How well do first-principles methods describe NpTe2 (P4/nmm)?

### Lattice constant c
| source | value | notes |
|---|---|---|
| DFT-PBEsol | 8.613 Å | calculated |
| experiment | 9.004 Å | ZrSiS type |

### Lattice constant a
| source | value | notes |
|---|---|---|
| DFT-PBEsol | 4.359 Å | calculated |
| experiment | 4.424 Å | ZrSiS type |